First-principles data

formula, symmetry, method, elastic Debye temperature [K]
monoclinic Al3PAs2, "Cm, #8", PET-OMAD-S (machine-learned potential), 399.3
SnGe2SiO8, Pm, DFT (PBEsol), 720.4